formula; space group; case; method; remark; result; experiment
Pt2TiSe3S3; -; sheet, on the lattice of SnPt2Se3S3; PBE+D3(BJ); doubtful; WF 5.32 eV; -
ordered Sn0.125Si0.375Ge0.5; P-43m; -1.5% biaxial strain in the (111) plane; PBEsol; -; volume 22.5 Å3/atom; -
LaLuO3; P3m1; -; PBEsol; -; lowest zone-centre optic mode frequency (negative when imaginary) 99.61 cm-1; -
ordered Ge1.5Si1.5N4; Pm; +0.75% uniaxial strain along [100]; HSE06@PBE; -; theoretical lowest direct band-gap energy E_dir 4.881 eV; -
cubic Cs3Sb; Fm-3m; at 2 GPa; PBEsol; -; hole eff. mass (directional harmonic avg.) 0.537 m₀; -
ferroelectric LiNbO3; R3c; -; WC; -; theoretical VBM–CBM gap 3.48 eV; band gap 4.2 eV (trigonal, single crystal)
AgLi4I5; R-3m; -; PBE; -; volume 27.8 Å3/atom; -
Fe3Ir3AsP2; Pm; -; PBE; -; volume 13.3 Å3/atom; -
NiPd2Pt5Si8; Pm; -; PBE; -; volume 14.9 Å3/atom; -
FeCu4Li2O4; P42/nmc; -; PBE+U; -; "unit cell dimension a 7.202 Å; cell length c 4.611 Å"; -
Mo3ReS6Se2; P3m1; +3% biaxial strain in the (0001) plane; PBE+D3(BJ); -; strain perpendicular to the (0001) plane -1.650 %; -
SnSi5C6; Cm; -2.4% biaxial strain in the (001) plane; r2SCAN; -; volume 10.8 Å3/atom; -
NiCdO2; R-3m; -; MACE-MPA-0 (machine-learned potential); -; lowest zone-centre optic mode frequency (negative when imaginary) 132.8 cm-1; -
Ca2LaTaO6; Pmm2; at 2 GPa; r2SCAN; -; average electron effective mass 0.59 m₀; -
ordered Ge2.5Sn0.5N4; Pm; -; PBE; doubtful; hole eff. mass (directional harmonic avg.) 5.601 m₀; -
InGa2BAs4; Pm; -; GFN1-xTB (tight binding); -; volume 21.2 Å3/atom; -